Computed values

DFT (r2SCAN) gives a neutral O interstitial in In6GaPAs6 (R3m) (42-atom cell) a largest shift of a host atom of 0.460 Å.